Computed values

- MnPt₂Ni₉ (space group P3̄m1): PET-OMat-S (machine-learned potential) bulk modulus 195 GPa
- Hf₃S₄Se₂ (space group Cm): PET-OMAD-S+D3(BJ) (machine-learned potential) bulk modulus 45 GPa